Task: estimate the r2SCAN+rVV10 with HSE06 band edges result for MgBr<sub>2</sub>(0001) (P-3m1) deposited on Na<sub>4</sub>OI<sub>2</sub>(001) (I4/mmm).
Answer: valence band step from Na<sub>4</sub>OI<sub>2</sub> to MgBr<sub>2</sub> -2.59 eV and conduction band step from Na<sub>4</sub>OI<sub>2</sub> to MgBr<sub>2</sub> -0.85 eV

Task: estimate the r2SCAN+rVV10 with HSE06 band edges result for a HoRh(110) (Pm-3m)/AgSbF<sub>6</sub>(110) (Ia-3) stack (remark: this method failed a lab check: a barrier's change between two metals on one substrate; 4f levels left out).
Answer: E<sub>c</sub> − E<sub>F</sub> at the interface -0.07 eV and E<sub>F</sub> − E<sub>v</sub> at the interface 3.41 eV

Task: estimate the r2SCAN+rVV10 with HSE06 band edges result for Zn<sub>2</sub>SnO<sub>4</sub>(001) (Imma) [spinel (100)] deposited on SnF<sub>3</sub>(100) (Fm-3m).
Answer: valence band step from SnF<sub>3</sub> to Zn<sub>2</sub>SnO<sub>4</sub> 0.83 eV and conduction band step from SnF<sub>3</sub> to Zn<sub>2</sub>SnO<sub>4</sub> -0.32 eV

Q: What does r2SCAN+rVV10 give for Fd-3m Ge(110) on I-42d CuAlSe2(110) (remark: not checked against measurements)?
A: The valence band step from CuAlSe<sub>2</sub> to Ge is 0.83 eV and the conduction band step from CuAlSe<sub>2</sub> to Ge is -0.32 eV.